DFT results

DFT-PBEsol run on SnZrS₄, sheet finished: hole effective mass mh* harmonically averaged over directions = 0.445 m_e
GLLB-SC run on ordered Ga₀.₇₅Al₀.₂₅N (Pm), biaxial ε∥ = -2.25%, (001) plane finished: hole effective mass mh* harmonically averaged over directions = 0.542 m_e
PBEsol+D3(BJ) run on SiO2 (P6222) (remark: doubtful) finished: hole effective mass mh* harmonically averaged over directions = 2.401 m_e
DFT (r2SCAN) run on Na₃BN₂ (P2₁/c), biaxial ε∥ = -1.6%, (100) plane finished: hole effective mass mh* harmonically averaged over directions = 2.981 m_e
DFT-PBEsol run on HfSnN2F2 (P-4m2) finished: hole effective mass mh* harmonically averaged over directions = 1.575 m_e
rSCAN run on CsRbSnBr₃I₃ (C2) finished: hole effective mass mh* harmonically averaged over directions = 0.889 m_e
optB88-vdW run on MgGeO2 (P4mm), at 3 GPa finished: hole effective mass mh* harmonically averaged over directions = 1.716 m_e
PW91 run on Mg₃NAs (Pnma) finished: hole effective mass mh* harmonically averaged over directions = 0.219 m_e